| crystal | symmetry | system | method | remark | result |
|---|---|---|---|---|---|
| RuTl₂Cl₂Br₄ | C2/m, #12 | -2.25% biaxial strain in the (010) plane, other dimensions held | SOGGA | - | density of states within about 0.2 eV of the Fermi level 0.536 states/eV per atom; spin polarisation near the Fermi level -71.29 %; largest spin moment on one atom 1.220 μB; energy relative to the unstrained cell 4.725 meV/atom; mean in-plane stress, positive in tension -1.254 GPa |
| Ba2Ca2SbBiSe | I4mm | - | r2SCAN meta-GGA | - | volume 37.9 Å³/atom |
| SnIn₂Co₆Sb | P6̄m2, #187 | - | DFT (PBEsol) | - | volume 15.1 Å³/atom |
| Mo4AlRuN2 | P-6m2 | -1.5% uniaxial strain along [11-20] | r2SCAN meta-GGA | - | volume 12.6 Å³/atom |
| Al₆CuPtRh | P4mm, #99 | - | PBEsol+DMFT | - | largest lasting moment of a d shell in the paramagnet 0.040 μB; largest instantaneous moment of a d shell 1.073 μB; mass enhancement of the quasiparticles 1.012 |
| C9H6AuClN3PS3 | P-1 | - | HSE06+D3 | - | theoretical band gap 4.22 eV |
| Nb5Pb | Cmmm | -0.5% biaxial strain in the (010) plane | DFT (PBEsol) | - | density of states within about 0.2 eV of the Fermi level 0.828 states/eV per atom; energy relative to the unstrained cell 0.714 meV/atom; mean in-plane stress, positive in tension -1.295 GPa |
| GaAlZn₂Ag₂Se₆ | P1, #1 | -3% uniaxial strain along [010] | r²SCAN+D3(BJ) | - | mean electron effective mass 0.13 m_e |
| Cs2LuScSe4 | R-3m | - | r2SCAN meta-GGA | - | formation energy -1.90 eV/atom |
| Mg₃Rh₂ | P3̄m1, #164 | - | DFT (PBEsol) | - | volume 17.6 Å³/atom |
| BiGaInCoLa | P1̄, #2 | Pmmm order | r2SCAN meta-GGA | - | lattice constant a 4.639 Å; lattice constant b 5.090 Å; lattice constant c 5.094 Å; density 8.163 g/cm³; mean distance to the nearest neighbour 2.635 Å |
| Li2MgSn | F-43m | - | HSE06 hybrid DFT | doubtful: the gap is so narrow that the bands may be crossed or inverted | theoretical smallest direct gap 2.124 eV |
| KNaTa2O6 | Amm2 | at 10 GPa | DFT (PBEsol) | - | volume 12.0 Å³/atom |
| MgHgZn2S3Se | Cm | - | HSE06 hybrid DFT | - | theoretical band gap 2.12 eV |
| tetragonal AuCsBr₃ perovskite | - | -2.4% biaxial strain in the (001) plane | DFT-LDA | - | hole mass (harmonic mean over directions) 0.137 m_e |
| Cd₃Pb₂SeTe₄ | I4mm, #107 | at 1.5 GPa | SOGGA11 | - | volume 28.4 Å³/atom |
| VRb₃CO₈ | Cm, #8 | - | HSE06 hybrid DFT | - | theoretical smallest direct gap 4.276 eV |
| RbBrI₆ | R3̄m, #166 | - | DD-RSH-CAM | - | theoretical smallest direct gap 2.433 eV |
| InHfS₂ | R3̄m, #166 | - | DFT-LDA | - | density of states within about 0.2 eV of the Fermi level 0.424 states/eV per atom; mean Fermi velocity 5.969 10⁵ m/s |
| cubic PbHfO3 | Pm-3m | - | WC | - | mean electron effective mass 0.27 m_e |
| InSiTe₃ | - | free-standing 2D crystal, -3% biaxial strain in its plane | GLLB-SC | - | mean electron effective mass 0.36 m_e |
| Pt₅Pd | C2/m, #12 | -0.75% uniaxial strain along [010] | DFT (PBEsol) | - | density of states within about 0.2 eV of the Fermi level 1.762 states/eV per atom; energy relative to the unstrained cell 0.587 meV/atom; uniaxial stress, positive in tension -1.838 GPa |
| ordered NbS₁.₅Te₀.₅ | - | free-standing 2D crystal, -1.6% uniaxial strain along a shortest lattice vector | DFT (PBEsol) | doubtful | work function 5.74 eV |
| C₂H₈Cl₂N₄O₂Zn | P1̄, #2 | - | r²SCAN+D3(BJ) | - | volume 11.1 Å³/atom |